First-principles data

r²SCAN+rVV10//rev-vdW-DF2 predicts that the sublimation Mn2(C4H14NSi2)4(s) → Mn2(C4H14NSi2)4(g) (C4H14NSi2 has SMILES C[SiH](C)[N-][SiH](C)C) (molecular crystal, space group P-1, 1 formula unit per primitive cell) (remark: the same calculation in rev-vdW-DF2 missed its lab check on differences between like compounds; the crystal's bond lengths may be wrong, to judge by measurements) has a heat of sublimation at 298 K of 165.9 kJ mol⁻¹.